First-principles data

crystal, symmetry, method, Curie–Weiss θ [K]
Cs2ReI2Cl4, I4/mmm, r2SCAN+rVV10, -65